## Th(AsO4)F (C2/m, no. 12)
r2SCAN meta-GGA results
average self-force constant of Th: 315 N/m
average self-force constant of As: 800 N/m
average self-force constant of O: 256 N/m
average self-force constant of F: 90 N/m

## MgCd4Te5 (I-4m2, no. 119), holes
r²SCAN with spin–orbit coupling results
absolute Seebeck coefficient S(T = 600 K) at doping level N = 1e+18 cm⁻³: 573 uV/K
absolute Seebeck coefficient S(T = 600 K) at doping level N = 1e+19 cm⁻³: 376 uV/K
absolute Seebeck coefficient S(T = 600 K) at doping level N = 1e+20 cm⁻³: 188 uV/K
absolute Seebeck coefficient S(T = 600 K) at doping level N = 1e+21 cm⁻³: 62 uV/K

## NaCl-type SnS, holes
r²SCAN with spin–orbit coupling results
remark: The undoped crystal's own electrons and holes change the coefficient by 10 μV/K or more up to 10¹⁹ per cm³ at 300 K, up to 10²⁰ at 600 K and up to 10²⁰ at 900 K, and the second set's often at heavier doping and lower temperature too. Those values, of which some even have their sign reversed, hang on the gap, and on giving electrons and holes the same relaxation time. r2SCAN usually makes a gap too narrow. HSE06 gives these bands a gap of 0.15 eV
maximum power factor per unit relaxation time (PF/τ) for Seebeck magnitudes ≥ 100 μV/K at 600 K: 32 ×10¹⁰ W/(m K² s)
maximum power factor per unit relaxation time (PF/τ) for Seebeck magnitudes ≥ 100 μV/K at 900 K: 96 ×10¹⁰ W/(m K² s)

## SeS2 (C2, no. 5)
r2SCAN meta-GGA results
refractive index for light polarized at θ = 62° from z and φ = 0° from x: 2.002
refractive index for polarisation parallel to the b-axis: 2.110
refractive index for light polarized at θ = 28° from z and φ = 180° from x: 3.063